We ran DFT-r2SCAN on tetragonal HoCo2B2 (I4/mmm) and found that its nearest neighbours (Co–B) is 1.98 Å and its nearest neighbours (Ho–B) is 2.86 Å.

When monoclinic Pd6Au2Sb (C2/m) is calculated with DFT-r2SCAN, the electrons per atom (filled shells, Pd 4d) is 9.4, the band centre from the Fermi level (filled shells, Pd 4d) is -2.51 eV, the electrons per atom (filled shells, Au 5d) is 9.7, the band centre from the Fermi level (filled shells, Au 5d) is -4.34 eV, the electrons per atom (filled shells, Sb 5s) is 1.6 and the band centre from the Fermi level (filled shells, Sb 5s) is -10.08 eV.